melt-quenched amorphous InGaZnO4 (quench rate 270 K/ps), O atom (bonded to 2 In and 1 Ga at 1.90 to 2.42 Å), defect-free, quenched sample 3; LAK on r2SCAN geometries (remark: such values missed their lab check; a learned potential made the glass; the sign means little, as η is near 1); electric quadrupole coupling constant C_Q of the O-17 nucleus -3.75 MHz